Within DFT (r2SCAN), VFeSi [Amm2] is found to have an elastic constant C44 of 108 GPa, an elastic constant C55 of 144 GPa and an elastic constant C66 of 145 GPa.

Within DFT (r2SCAN), orthorhombic YZr2In [Cmcm] is found to have an elastic constant C44 of 41.7 GPa, an elastic constant C55 of 63.7 GPa and an elastic constant C66 of 33.0 GPa.